Calculated properties

We ran r²SCAN on the Ag_Pd defect in delta-Pd2Al3 (dopant: Ag, 8.33%) and found that its electronic DOS in a window of about ±0.4 eV centered on the Fermi energy is 0.221 states/eV per atom.